Computed values

When gaseous Mn(OH)(acac) (name: (acetylacetonato)(hydroxo)manganese) is calculated with ωB97M-V//ωB97X-D3(BJ) (remark: spin-contaminated), the negative-ion energy change on relaxing from the neutral's geometry is -0.24 eV.